First-principles data

AlN, silicon–carbon defect pair (Si$_{Al}$–C$_{N}$), charge +1, spin 1/2, about Cs symmetry, nucleus: Al with 3 N at 1.86 to 1.87 Å and 1 C at 2.11 Å, 2.11 Å from the atom with the most spin / HSE06 / e²qQ/h of ²⁷Al 14.0 MHz / η$_{EFG}$ 0.18 / integrated spin magnetization in the atom's Voronoi volume 0.076 electrons / PAW-sphere s spin population of the atom 0.003 electrons / spin-up minus spin-down p occupation in the atom's PAW sphere 0.033 electrons / N$_d$↑ − N$_d$↓ in the atom's PAW sphere 0.015 electrons